{"formula": "monoclinic YLu₅O₉", "sg": "Cm", "xc": "DFT (r2SCAN)", "calculated density [g/cm3]": 9.43, "decomposition energy ΔEd (compound minus competing phases) [meV/atom]": 39, "atomisation energy per atom [eV atom⁻¹]": 7.24}
{"formula": "rhombohedral MnKI₄", "sg": "R-3", "xc": "DFT (PBE)", "calculated density [g/cm3]": 3.89, "decomposition energy ΔEd (compound minus competing phases) [meV/atom]": 41, "atomisation energy per atom [eV atom⁻¹]": 2.36}